| compound | space group | case | method | remark | result |
|---|---|---|---|---|---|
| La6BiSbO6 | Cm | - | DFT (PBEsol) | - | hole effective mass (harmonic mean over directions) 0.303 m₀ |
| WPt4Ni3 | I4/mmm | - | DFT (PBEsol) | doubtful: the average over energy may be far from the value at the Fermi level itself, and can even change the other way | average DOS within approximately ±0.2 eV of the Fermi level 1.129 states/eV per atom |
| Cu4Sb6N12O | No. 217 | - | MACE-MPA-0 (machine-learned potential) | without LO-TO splitting | highest phonon wavenumber at q = 0 (without LO–TO splitting) 652 cm-1 |
| Pb3CdSe2Te2 | No. 166 | - | GFN1-xTB (tight binding) | without LO-TO splitting | highest phonon wavenumber at q = 0 (without LO–TO splitting) 171 cm-1 |
| Mg5B3O9F | No. 8 | - | SevenNet-l3i5+D3(BJ) (machine-learned potential) | - | lowest optical phonon frequency at Γ (imaginary shown as negative) -64.64 cm-1 |
| SnSi5N8 | No. 82 | on the lattice of GeSi5N8 | DFT (PBEsol) | - | calculated smallest valence-to-conduction band gap at the same k-point 3.893 eV |
| V5C4N | R-3m | - | DFT (PBEsol) | - | average volume per atom 8.7 Å3/atom |
| La2ZnPtO6 | P21/c | - | DFT (PBEsol) | - | incompressibility 166 GPa |